Calculated properties

| formula | space group | system | method | remark | largest shift of a host atom [Å] |
|---|---|---|---|---|---|
| hexagonal Cu3Ge | P6_3/mmc | neutral N interstitial defect (N_i), 24-atom cell | r²SCAN | - | 0.390 |
| tetragonal AlCu3Y2Zn4 | P-4m2 | neutral native Al interstitial (Al_i), 40-atom cell | r²SCAN | - | 2.240 |
| rhombohedral B4GaP5 | R3m | neutral Li interstitial defect (Li_i), 30-atom cell | r²SCAN | - | 0.065 |
| orthorhombic CHf3Si | Cmcm | neutral O interstitial defect (O_i), 30-atom cell | r²SCAN | - | 0.124 |
| Ag7Sn | Fm-3m | neutral Ag interstitial, 32-atom cell | r²SCAN | - | 0.559 |
| trigonal CaCl6RbV | P312 | neutral native vanadium interstitial, 27-atom cell | r²SCAN | - | 0.377 |
| monoclinic AsBi2In2Sr2 | C2/m | neutral As vacancy (V_As), 28-atom cell | r²SCAN | - | 0.498 |
| orthorhombic Ge4La3Pt4 | Immm | neutral native Pt interstitial (Pt_i), 33-atom cell | r²SCAN | - | 0.445 |
| tetragonal AlCa2Ge4Pt3 | P-4m2 | neutral native Ge interstitial (Ge_i), 30-atom cell | r²SCAN | - | 1.062 |
| trigonal Mo3S3Se2Te | P3m1 | neutral native Te interstitial (Te_i), 36-atom cell | r2SCAN+D3(BJ) | - | 3.449 |
| triclinic C8Hf2Mo3Ta3 | P1 | neutral Mo vacancy (V_Mo) (site 1 of 3), 32-atom cell | r²SCAN | doubtful: the cells may differ in a second way, such as a distortion that only some of them made, so their differences needn't come from the stated change | 0.185 |
| Pt5Zn6 | Immm | neutral O interstitial, 33-atom cell | r²SCAN | - | 0.297 |
| Ca3Pd2In3Ge | P31m | neutral Ca interstitial, 27-atom cell | r²SCAN | - | 1.710 |
| Sr2NiCuP2 | P-6m2 | neutral P interstitial, 24-atom cell | r²SCAN | - | 1.005 |
| orthorhombic BGa3NP3 | Amm2 | neutral Ga vacancy (V_Ga) (next to 1 N), 32-atom cell | r²SCAN | - | 0.442 |
| rhombohedral Ba6Ga5N | R-3c | neutral O interstitial defect (O_i), 24-atom cell | r²SCAN | - | 0.329 |
| orthorhombic AlLa2Si | Amm2 | neutral native Al interstitial (Al_i), 48-atom cell | r²SCAN | - | 1.512 |
| orthorhombic Hf2O8SiTi | Cmm2 | neutral O vacancy (V_O) (site 3 of 4), 24-atom cell | r²SCAN | - | 0.626 |
| tetragonal As2O8ScY | I-4m2 | neutral H interstitial defect (H_i), 36-atom cell | r²SCAN | - | 0.604 |
| tetragonal AlNbO6Sr2 | I4/m | neutral native O interstitial (O_i), 40-atom cell | GGA-PBEsol | - | 0.458 |
| triclinic Bi3Sb3Se2Te7 | P1 | neutral native Se interstitial (Se_i), 30-atom cell | r2SCAN+D3(BJ) | - | 1.505 |
| rhombohedral CaSSeY | R3m | neutral native Y interstitial (Y_i), 28-atom cell | r²SCAN | - | 2.490 |
| ScSbTe | I4/mmm | neutral N interstitial, 30-atom cell | r²SCAN | - | 0.513 |
| tetragonal AlGe3Sr2Zn4 | P-4m2 | neutral B interstitial defect (B_i), 30-atom cell | r²SCAN | - | 0.804 |
| monoclinic ordered Sn0.5Si1.5GeC | Pm | neutral Si vacancy (V_Si) (site 5 of 6), 32-atom cell | r²SCAN | - | 0.576 |
| triclinic B2Ga2P3Sb | P1 | neutral P vacancy (V_P) (site 2 of 6), 32-atom cell | r²SCAN | - | 0.358 |
| NiGe2 | Fm-3m | neutral C interstitial, 24-atom cell | r²SCAN | - | 0.578 |
| tetragonal In7Pd2Sc | I4/mmm | neutral C interstitial defect (C_i), 30-atom cell | r²SCAN | - | 0.132 |
| tetragonal AlAu | P4/nmm | neutral C interstitial defect (C_i), 32-atom cell | r²SCAN | - | 0.964 |
| monoclinic Y3Zn11 | C2/m | neutral native Y interstitial (Y_i), 28-atom cell | r²SCAN | - | 0.697 |
| triclinic H6CdI2C2N2O2 | P-1 | neutral Ar interstitial defect (Ar_i), 30-atom cell | HSE06+D3 | - | 1.622 |
| orthorhombic ordered Sc0.25In0.5Al0.25N | Amm2 | neutral native In interstitial (In_i), 32-atom cell | r²SCAN | - | 2.224 |